Simulation summary

Al₃GaP₄ (P-43m), substitutional Y impurity at the Al site, an ordered alloy by HSE06 => minimum Y–P interatomic distance in charge state 0 2.64 angstrom, Y off-site displacement, q = 0 0.03 angstrom